{"compound": "rhombohedral LiHN₂O₆", "space_group": "R32", "method": "PBE+D3(BJ)", "length of lattice vector a [angstrom]": 4.525, "c-axis lattice parameter [angstrom]": 15.96, "crystal density [g cm⁻³]": 2.322, "⟨dNN⟩ [angstrom]": 1.443}
{"compound": "monoclinic HZO (HfZrO₄)", "space_group": "Pc", "system": "-1% biaxial strain in the (001) plane", "method": "GGA-PBEsol", "length of lattice vector a [angstrom]": 4.982, "lattice parameter b [angstrom]": 5.185, "c-axis lattice parameter [angstrom]": 5.088, "crystal density [g cm⁻³]": 8.433, "⟨dNN⟩ [angstrom]": 2.056, "d_min(O–first shell) [angstrom]": 2.020}
{"compound": "HfZr2TiO8", "space_group": "Pm", "system": "-1.5% biaxial strain in the (100) plane", "method": "GGA-PBEsol", "length of lattice vector a [angstrom]": 5.360, "lattice parameter b [angstrom]": 3.357, "c-axis lattice parameter [angstrom]": 7.465, "crystal density [g cm⁻³]": 6.824, "⟨dNN⟩ [angstrom]": 2.010, "d_min(Ti–first shell) [angstrom]": 1.925}
{"compound": "trigonal Ga₂NP", "space_group": "P3m1", "method": "GGA-PBEsol", "length of lattice vector a [angstrom]": 3.503, "c-axis lattice parameter [angstrom]": 5.844, "crystal density [g cm⁻³]": 4.930, "⟨dNN⟩ [angstrom]": 2.065}